Calculated properties

Calculations on CH₃OH on Rh(111) in the presence of preadsorbed EtCp (1.9 ligands/nm²) (1.57 nm² cell) with r2SCAN+rVV10//rev-vdW-DF2 (remark: the same calculation in rev-vdW-DF2 missed its lab check on clean surfaces; the slab's lower magnetic state isn't used) yield an adsorption energy (negative if bound) of -0.68 eV.
With ωB97M-V//r2SCAN+rVV10, we obtain for In(acac)3 adsorbed on hydroxylated bixbyite In2O3(111), with 3.4 bridging OH per nm² (coverage 0.56 per nm², intact) (remark: not checked against measurements; partly dissociated, with a bond stretched by over 18%; a bond of the surface opens) an adsorption energy (negative if bound) of -2.71 eV.
Calculations on Zr(NMe2)4 adsorbed on α-cristobalite SiO2(101) with 4.9 F per nm² (coverage 0.61 per nm², intact) with ωB97M-V//r2SCAN+rVV10 (remark: not checked against measurements; at best metastable, as a reacted form is lower in r2SCAN+rVV10) yield an adsorption energy (negative if bound) of -1.00 eV.
Calculations on SiH2(NHtBu)2 adsorbed on hydroxylated wurtzite ZnO(0001), with 5.6 bridging OH per nm² (coverage 0.69 per nm², intact) with HSE06-D3//r2SCAN+rVV10 (remark: not checked against measurements; the slab has an unscreened polarization field; a bond of the surface opens) yield an adsorption energy (negative if bound) of -2.34 eV.
Calculations on NH₃ on Mo(110) in the presence of preadsorbed EtCp (2.3 ligands/nm²) (1.75 nm² cell) with optB88-vdW//rev-vdW-DF2 (remark: the same calculation in rev-vdW-DF2 missed its lab check on clean surfaces) yield an adsorption energy (negative if bound) of -0.58 eV.
Calculations on SiMe3(NMe2) adsorbed on fluorinated bixbyite Y2O3(111), with 9.3 F per nm² (coverage 0.52 per nm², intact) with HSE06-D3//r2SCAN+rVV10 (remark: not checked against measurements; one of several forms of this termination) yield an adsorption energy (negative if bound) of -1.07 eV.
Calculations on ZrCl₄ on clean anatase TiO₂(001) (coverage 0.78 per nm², intact) with ωB97M-V//r2SCAN+rVV10 (remark: not checked against measurements; the real surface's reconstruction is left out; the surface is metastable, as it has a lower form; a bond of the surface opens) yield an adsorption energy (negative if bound) of -4.13 eV.
With HSE06-D3//r2SCAN+rVV10, we obtain for EtNH2 adsorbed on Si(111), with one H on each top Si atom (coverage 0.87 per nm², intact) (remark: not checked against measurements) an adsorption energy (negative if bound) of -0.28 eV.
Calculations on atomic Cl adsorbed on Ru/Si-terminated CsCl-type RuSi(110) precovered with 7.2 Cl per nm² (0.97 nm² cell) with r2SCAN+rVV10//rev-vdW-DF2 (remark: the same calculation in rev-vdW-DF2 missed its lab check on clean surfaces) yield an adsorption energy (negative if bound) of -2.73 eV and a change in adsorption energy from the clean surface (positive if weaker) of 0.33 eV.
With RPBE-D3//r2SCAN+rVV10, we obtain for pyridine adsorbed on GaN(10-10), with one OH on each top Ga and one H on each top N (coverage 1.01 per nm², intact) (remark: not checked against measurements) an adsorption energy (negative if bound) of -0.61 eV.
With optB88-vdW//rev-vdW-DF2, we obtain for AlH3(N(CH3)3) adsorbed on Al-terminated Al3Ta(110) precovered with 17.9 Ta per nm² (1.4 nm² cell) (remark: the same calculation in rev-vdW-DF2 missed its lab check on clean surfaces; a bond is so stretched that an adsorbate may be little more than its pieces; an adsorbed state may be short-lived; it may split as it lands) an adsorption energy (negative if bound) of -4.03 eV and a change in adsorption energy from the clean surface (positive if weaker) of -2.50 eV.
With optB88-vdW//rev-vdW-DF2, we obtain for TiBr₄ adsorbed on Br-precovered (7.1 nm⁻²) Al-terminated Al₃Ti(110) (1.4 nm² cell) (remark: the same calculation in rev-vdW-DF2 missed its lab check on clean surfaces; the surface itself rearranges; the layer has a lower arrangement that the search missed; may include a further rebuilding of the surface) an adsorption energy (negative if bound) of -0.60 eV.